First-principles data

## ordered GeTe0.5Se0.5 [No. 160]
r²SCAN with spin–orbit coupling results
remark: The undoped crystal's own electrons and holes change the coefficient by 10 μV/K or more up to 10¹⁸ per cm³ at 300 K, up to 10¹⁹ at 600 K and up to 10²⁰ at 900 K, and the second set's often at heavier doping and lower temperature too. Those values, of which some even have their sign reversed, hang on the gap, and on giving electrons and holes the same relaxation time. r2SCAN usually makes a gap too narrow. HSE06 gives these bands a gap of 0.30 eV
undoped electrical conductivity over relaxation time along the a axis at 300 K: 0.19 ×10¹⁸ per Ω m s
undoped electrical conductivity over relaxation time along the a axis at 600 K: 2.1 ×10¹⁸ per Ω m s
undoped electrical conductivity over relaxation time along the a axis at 900 K: 5.8 ×10¹⁸ per Ω m s
intrinsic σ/τ along c at 300 K: 0.15 ×10¹⁸ per Ω m s
intrinsic σ/τ along c at 600 K: 1.6 ×10¹⁸ per Ω m s
intrinsic σ/τ along c at 900 K: 4.3 ×10¹⁸ per Ω m s

## MgSc2HfN4 [No. 10]
r²SCAN with spin–orbit coupling results
remark: The undoped crystal's own electrons and holes change the coefficient by 10 μV/K or more up to 10¹⁸ per cm³ at 300 K, up to 10²⁰ at 600 K and up to 10²⁰ at 900 K, and the second set's often at heavier doping and lower temperature too. Those values, of which some even have their sign reversed, hang on the gap, and on giving electrons and holes the same relaxation time. r2SCAN usually makes a gap too narrow. HSE06 gives these bands a gap of 0.72 eV
electrical conductivity per relaxation time σ/τ of the undoped material in its most conductive direction at 300 K: 0.12 ×10¹⁸ per Ω m s
electrical conductivity per relaxation time σ/τ of the undoped material in its most conductive direction at 600 K: 1.5 ×10¹⁸ per Ω m s
electrical conductivity per relaxation time σ/τ of the undoped material in its most conductive direction at 900 K: 4.7 ×10¹⁸ per Ω m s
electrical conductivity divided by relaxation time (undoped, second-best conducting axis, 300 K): 0.11 ×10¹⁸ per Ω m s
electrical conductivity divided by relaxation time (undoped, second-best conducting axis, 600 K): 1.5 ×10¹⁸ per Ω m s
electrical conductivity divided by relaxation time (undoped, second-best conducting axis, 900 K): 4.6 ×10¹⁸ per Ω m s